ordered NaMg0.5Hg0.5F3 (space group R3, #146) (R3 order with 46% unlike pairs) was studied in rMS-RPBEl (remark: doubtful: it includes the strain energy of another functional's geometry), where its E_form equals -2.39 eV per atom.

Ni7CuN2 (space group P4/mmm, #123) (on the lattice of Mn7CuN2) was studied in HSE12s, where its computed energy gap equals 0.00 eV.

Within DFT (LDA), K2AgCl (space group Cmcm, #63) (+6.75% shear strain between [001] and [100]) is found to have a strain energy Es of 7.087 meV per atom and a shear component of the stress tensor of 1.110 GPa.

Fe2GaSi (space group P4/mmm, #123) was studied in MACE-MPA-0 (machine-learned potential), where its bulk modulus K equals 190 GPa.

Within MACE-MPA-0 (machine-learned potential), PbHg2ZnTe4 (space group R3m, #160) (remark: without LO-TO splitting) is found to have a highest Γ-point phonon frequency of 153 cm^-1.

GaAl4P5 (space group I-4m2) (on the lattice of GaAl4As5) was studied in MACE-MPA-0 (machine-learned potential), where its bulk modulus K equals 55 GPa.

CsPbIBr2 (space group Cmc21) was studied in DFT (PBEsol), where its E_form equals -1.34 eV per atom.

Ca2N (space group R-3m) was studied in rev-vdW-DF2, where its E_form equals -0.90 eV per atom.